DFT results

## rhombohedral ordered Mg₀.₅Hg₀.₅Te (R3m), Ag-on-Mg substitution, 1 in 7
r²SCAN results
cell length a: 4.603 angstrom
unit-cell edge length c: 22.48 angstrom
average bond length at the dopant site (4 nearest neighbors): 2.778 angstrom
relative change in mean atomic volume: -0.608 %

## YSc5N6 (C2/m)
GGA-PBE results
cell length a: 10.22 angstrom
unit-cell edge length b: 4.590 angstrom
unit-cell edge length c: 6.472 angstrom
ρ: 4.583 g/cc
mean NN distance: 2.243 angstrom
lattice angle β of the conventional cell: 108.4 degrees

## RhCuAg2 (Cmmm)
revTPSS results
near-Fermi-level density of states (DOS, window half-width ≈ 0.4 eV): 0.653 states/eV per atom

## 2H-AlP, (101̄0) slab, 6.7 Å film
optB88-vdW results
VBM depth below vacuum: 5.97 eV

## rhombohedral ZnSiN₂ (R3m)
GGA-PBEsol results
lowest zone-center optical phonon frequency (negative if imaginary): 163.1 cm⁻¹

## monoclinic Ta₄WTiC₆ (C2/m), (010) slab, 14.1 Å film
SevenNet-0 (machine-learned potential) results
surface energy: 2.76 J m-2

## rhombohedral TaS₂ (R3̄m), neutral O interstitial, 24-atom cell
PBE+D3(BJ) results
largest atomic shift in the host crystal: 0.737 angstrom

## Ga2AlInAsSb3 (Cm)
GGA-PBEsol results
maximum zone-centre vibrational frequency of the computational cell: 308.2 cm⁻¹
excess enthalpy over a mechanical mixture of Cm Ga₂Al₂AsSb₃ and Cm Ga₂In₂AsSb₃: 13.54 meV atom⁻¹

## orthorhombic Ti₂WMoSi₄ (Pmm2), Sb-on-Si substitution (next to 2 Mo, 6 Si, 3 Ti and 1 W), 12.5% Sb
r²SCAN results
near-Fermi-level density of states (DOS, window half-width ≈ 0.4 eV): 0.486 states/eV per atom

## MoSi2-type Ti2Zn (I4/mmm), (110) surface, 8.5 Å film
GGA-PBE results
surface energy: 1.88 J m-2

## LaGe2NbO8 (I-4m2)
SevenNet-0 (machine-learned potential) results
K_0: 158 GPa

## diamond cubic Si, (001) slab, 10.9 Å film, hydrogen-capped
LDA results
E_vac − E_CBM: 4.05 eV

## L10 NiCu (P4/mmm), (110) surface, 5.2 Å film
GGA-PBEsol results
workfunction: 4.98 eV

## rhombohedral Al₅InP₅As (R3)
PBE+D3(BJ) results
remark: doubtful: it includes the strain energy of another functional's geometry
E_form: -0.48 eV/atom

## beta-Ge₃N₄ (P6₃/m), (0001) slab, 7.7 Å film
LDA results
calculated direct gap E_g,dir: 0.768 eV

## rhombohedral ordered InP₀.₅Sb₀.₅ (R3m), (112̄0) slab, 8.9 Å film
GGA-PBE results
VBM depth below vacuum: 4.85 eV